Simulation summary

Crystal	Symmetry	Theory	Cell volume per atom [Å3/atom]
Ga2TeSe	P63mc	LDA	26.1